Computed values

Within transition-state theory on rev-vdW-DF2//r2SCAN+rVV10, the reaction O-H* + Hf(NEtMe)4 → O-Hf(NEtMe)3* + HNEtMe (Hf(NEtMe)4 = tetrakis(ethylmethylamido)hafnium) at a full inhibitor layer of ethanol (bound by EtOH + OH* → C2H5O* + H2O; 5.9 per nm²) on amorphous HfO2 with 6.7 OH per nm² (1.19 nm² cell, gas at 10 Pa) (remark: not checked against measurements; a lower path may exist; crowded by its periodic images; from a constrained structure, not a true saddle; one patch of a glass that a learned potential made; with estimated vibrations) is found to have a log10 of the first-order rate constant for reaction of the adsorbed species, in s⁻¹, at 250 °C of -44.2.